r2SCAN gives Si_S in ordered ZnSe0.25S0.75 (#215) (chemically ordered alloy) (remark: the spin is unsure) an unpaired-electron count n_unp at a net charge of +4 of 0.0, an unpaired-electron count n_unp at a net charge of +2 of 0.0, an unpaired-electron count n_unp at a net charge of 0 of 2, an unpaired-electron count n_unp at a net charge of -1 of 1, an unpaired-electron count n_unp at a net charge of -2 of 0.0 and a local magnetic moment on the Si atom in charge state 0, within its PAW sphere of 0.39 Bohr magnetons.
r2SCAN molecular dynamics gives a primary knock-on oxygen atom in InGaZnO4 (IGZO) (layered, Ga/Zn-ordered structure, axes b < a < c, bonded to 3 In and 1 Zn, 182-atom cell at 0 K, kicked along [0.54 -0.85 1], 38° from pointing at a bonded neighbour, on a line that passes 0.7 Å from the O atom 4.7 Å ahead, one trajectory after a recoil of 18.8 eV) (remark: may be off, as a trajectory didn't conserve energy well) a displacement of the primary knock-on atom from its lattice site at 28.63 fs of 2.78 Å, a displacement of the primary knock-on atom from its lattice site at 41.47 fs of 3.38 Å, a displacement of the primary knock-on atom from its lattice site at 63.05 fs of 3.45 Å, a displacement of the primary knock-on atom from its lattice site at 94.76 fs of 3.50 Å, a displacement of the primary knock-on atom from its lattice site at 138.74 fs of 3.29 Å and a displacement of the primary knock-on atom from its lattice site at 209.11 fs of 3.63 Å.
RPBE on rescaled PBEsol geometries gives the close-packed B-type step (triangular microfacet) on the (111) surface of Ni (nickel) (#225) (obtained from the unreconstructed stepped (221) surface with single-layer steps and 7.1 Å terraces) (remark: the same calculation in r2SCAN+rVV10 missed its lab check) a step energy per repeat unit along the edge of 333 meV and a formation energy per unit length of step edge of 132.6 meV/Å.
r2SCAN gives an extra Ni atom in hydrogenated amorphous silicon, with 10% H (mean over cells' lowest sites) (remark: not checked against measurements; a learned potential made the glass) a (−1/0) CTL above the VBM of 1.11 eV.
RPBE//r2SCAN+rVV10 gives the reaction Hf* + 4 F* + CH4(g) → Hf vacancy + HfF3(CH3)(g) + HF(g) at a top Hf atom (originally bonded to 6 F) on HfF4 (-111) surface (in-plane supercell area: 1.78 nm2) (remark: r2SCAN+rVV10 missed its lab check on which materials etch) an overall ΔE per removed atom of 3.36 eV.
r2SCAN ΔSCF on HSE06 geometries predicts that a Ge atom (bonded to 3 Ge at 2.46 to 2.51 Å; 0.0 Å from the defect's centre; 2.0 Å into the Ge from the interface) at a Ge dangling bond (backed by three Ge) (charge -1; 2.0 Å into the Ge from the interface) in a stack of Ge(001) with an overlayer of GeO2 (model 2) (remark: atoms' shifts narrowly missed their lab check; one small model of the interface) has a binding-energy shift of the Ge 2p photoemission line from its mean position in the defect-free Ge interior of -1.13 eV.
LAK on r2SCAN geometries gives a Ga atom (neighbours O at 1.82, 1.87, 1.97 and 1.98 Å; nearest metal Ga at 2.67 Å; 3.84 Å from the defect) at an O vacancy (charge +1; the missing O was bonded to 3 Ga; nearest metals Ga at 1.9 Å, Ga at 2.2 Å, Ga at 3.1 Å, Ga at 3.1 Å and Ga at 3.2 Å) in amorphous Ga2O3 (a-Ga2O3) (remark: not checked against measurements; a learned potential made the glass; the isotropic part lacks core polarization; this form is never the stable one in HSE06) an isotropic component of the ⁶⁹Ga hyperfine coupling tensor of 739 MHz, a smallest-magnitude principal value of the ⁶⁹Ga hyperfine tensor of 702 MHz, a principal ⁶⁹Ga HFCC (middle in magnitude) of 704 MHz and a largest-magnitude ⁶⁹Ga A-tensor principal component of 811 MHz.
LDA gives polar orthorhombic (Pca21) Hf0.5Zr0.5O2 with Al on 6.25% of the cation sites and W on 3.12% of the cation sites (stress-free, one quasi-random Zr15Hf14Al2WO64 cell, uniform polarization reversal with the polar and spacer layers swapping roles) (remark: not checked against measurements) a relative energy of the reversed state (initial state = 0, dopants not redistributed) of 10.6 meV per formula unit and a P_sp (half the switching charge along c) of 51.4 μC cm⁻².
r2SCAN ΔSCF on r2SCAN+rVV10 geometries predicts that a C atom (in C4HF6; bonded to H, F and 2 C) of reacted hexafluorobutadiene (turned into C4HF6 (with H from the slab, on Hf and O)) on surface-hydroxylated m-HfO2(001) (7.6 OH_br/nm²) (surface coverage 0.95 nm⁻²) (remark: its lab check passed, but had no case like this; other products may be lower) has a binding energy E_b of the carbon 1s level with respect to the vacuum level of the surface without adsorbates (calibrated to one measured line) of 292.95 eV.
RPBE on rescaled r2SCAN geometries gives He trapped at a vacancy of W in WC (P-6m2) (remark: not checked against measurements) a base-10 logarithm of the number of vacancies per host atom needed to bind half of the helium atoms at 100 °C of -55.4, a base-10 logarithm of the number of vacancies per host atom needed to bind half of the helium atoms at 400 °C of -30.8 and a base-10 logarithm of the number of vacancies per host atom needed to bind half of the helium atoms at 800 °C of -19.4.
optB88-vdW//rev-vdW-DF2 gives the reaction CH4* → CH3* + H* on Si-terminated NbSi2(10-12) precovered with 7.8 CH3 per nm² (periodic surface cell of 1.53 square nanometres) (remark: not checked against measurements; the surface itself rearranges; the layer rearranges into a higher form than its reference, and a lower one may exist; may include a further rebuilding of the surface) a reaction energy relative to isolated adsorbed species, without coadsorbate interactions of 0.44 eV.
r2SCAN+rVV10//rev-vdW-DF2 gives CH3CCHC* → CH2CCHC* + H* on Rh(100) (remark: the same calculation in rev-vdW-DF2 missed its lab check) an activation barrier relative to the adsorbed reactant of 0.60 eV.
HISS predicts that the Sn_Ga–Mn_Ga pair in α-gallium nitride (net magnetization 4 μB (q = +1), 5 μB (q = 0)) (remark: this method missed its lab check) has a (0/+1) CTL above the VBM of 1.28 eV and a (0/+1) CTL below the CBM of 2.77 eV.
LAK ΔSCF on r2SCAN geometries predicts that an O atom (bonded to 2 Zr at 1.99 to 2.15 Å and 1 Ti at 2.09 Å; 3.0 Å from the defect's centre; 1.9 Å into the orthorhombic Hf0.5Zr0.5O2 from the electrode's outer plane that the polarization points towards) at interstitial H (1.8 Å into the orthorhombic Hf0.5Zr0.5O2 from the electrode's outer plane that the polarization points towards) in a stack of o-phase Hf0.5Zr0.5O2 MIM stack with TiN(111) as both electrodes (remark: atoms' shifts narrowly missed their lab check; one small model of the interface; the stack's own moments are left out) has an O 1s core-level shift relative to the same atom in the defect-free structure of -0.58 eV.
TASK gives substitutional Si on an Hf site near the amorphous HfO2/amorphous InGaZnO4 interface (in the amorphous HfO2, 2.6 Å away from interface 1) (remark: one site in one model; shallow levels aren't counted; includes a wider rearrangement of the stack) a thermodynamically stable charge state with E_F at the valence band maximum of amorphous InGaZnO4 of 2 e and a stable charge state at the CBM of amorphous InGaZnO4 of 0.00 e.
HSE06 on r2SCAN geometries gives an In atom (bonded to 5 O; 2.84 Å from the defect) at an O vacancy holding one H (charge +1; as H on metal; the missing O was bonded to 1 In and 3 Zn; nearest metals Zn at 1.7 Å, Zn at 2.0 Å, Zn at 2.3 Å, In at 2.8 Å and In at 3.1 Å) in amorphous In-Zn oxide (In:Zn = 1:2) (remark: such values missed their lab check, which had only other elements; a learned potential made the glass; includes a lasting rearrangement of the glass) a quadrupole coupling constant C_Q of ¹¹⁵In of -149 MHz.
LAK on r2SCAN geometries predicts that a Ga atom (bonded to 4 O; 3.76 Å from the defect) at interstitial H (charge -1; as a hydroxyl; nearest metals Ga at 2.4 Å, Zn at 2.5 Å, Ga at 2.8 Å, In at 2.8 Å and Zn at 3.0 Å) in amorphous In-Ga-Zn oxide (In:Ga:Zn = 1:4:1) (remark: such values missed their lab check; a learned potential made the glass; metals trap two of the electrons, and in HSE06 such forms are almost never as stable as charge +1) has a ⁷¹Ga QCC (C_Q) of -17.0 MHz.
r2SCAN gives Ag diffusion in bulk fcc Ir (remark: this method missed its lab check) an E_m of the Ag–vacancy complex on Ir sites of 2.58 eV.
HSE06-D3(BJ)//r2SCAN+rVV10 gives the reaction (O)2Sn(NMe2)2* + H2O → (O)2Sn(NMe2)(OH)* + HNMe2 (co-reactant's ligand exchange; following O-H* + Sn(NMe2)4 → O-Sn(NMe2)3* + HNMe2 and then O-H* + O-Sn(NMe2)3* → (O)2Sn(NMe2)2* + HNMe2; the grafted Sn is bonded to two O of the surface) on amorphous SiO2 with 4.1 OH per nm² (1.45 nm² cell) (remark: one patch of a glass that a learned potential made) a lowest unoccupied energy level of the product slab with respect to vacuum, without any gaseous by-product of -2.27 eV.
PBEsol at r2SCAN's lattice gives H_i in cubic boron arsenide (#216) (charge +1, Cs symmetry, local vibrational mode: the highest of 3, an asymmetric B-H-As stretch) (remark: rough, as the stretch pulls hard on its neighbours) a harmonic frequency calculated in the 64-atom host supercell with one k-point of 2176 cm-1.
optB86b-vdW predicts that a bilayer of GaSe-type Ga2SSe (Se-Ga-Ga-S from the bottom) on SnS2 in AbC BaaB stacking (sites lettered from the bottom, anions in capitals, strained to a common lattice) (remark: not checked against measurements; sensitive to the choice of valence shells) has an energy relative to AbC AccA stacking of 8.55 meV per unit cell and an interlayer spacing d (between the facing atomic planes) of 3.128 Å.
r2SCAN + Landauer transport gives the B-doped Σ19 (116)[1-10] symmetric tilt grain boundary of bcc W (interstitial solute, areal density 3.23 nm⁻²) (remark: this method missed its lab check on pure metals' clean boundaries; the functionals differ widely on the added resistance; may not be converged) an excess specific resistance relative to the clean boundary of -0.070 fΩ m², an ASR (area-specific resistance) of 1.23 fΩ m², an average electron reflection coefficient of 51.9 % and a Landauer conductance per unit area of 0.4222 ×10¹⁵ S/m².
r2SCAN on PBEsol geometries predicts that Ti54Si36O10 (amorphous) (from a melt-quench simulation) (remark: a learned potential made the glass) has a rough relative contribution of titanium to the PDOS at the Fermi level of 94 %, a rough relative contribution of silicon to the PDOS at the Fermi level of 4 % and a rough relative contribution of oxygen to the PDOS at the Fermi level of 1 %.
r2SCAN+rVV10 on rev-vdW-DF2 geometries predicts that an ordered monolayer of the alcohol C4H10O (R-OH → RO* + H*, R = butyl, H* on a surface anion) on unfunctionalized MgO(100) (remark: not checked against measurements; a small difference, which magnifies errors; at one density or more, protons moved, so the layer isn't quite the equation's product) has an incremental reaction energy per added molecule (3.25 → 3.79 nm⁻², negative if exothermic) of -0.5 eV and an incremental reaction energy per added molecule (3.79 → 4.55 nm⁻², negative if exothermic) of -1.5 eV.